crystal, case, functional, remark, thermodynamically stable charge state for all Fermi levels in the Al0.25Ga0.75N gap [e]
"nitrogen dangling bond with two Si neighbours and one Al neighbour plus an added H atom, near the interface of Si3N4 grown on the polar faces of Al0.25Ga0.75N", "1.1 Å into the amorphous Si3N4 from interface 1, the metal face, (0001), of Al0.25Ga0.75N against Si3N4", HISS, one site in one model; shallow levels aren't counted; a lower structure may be missing, 0.00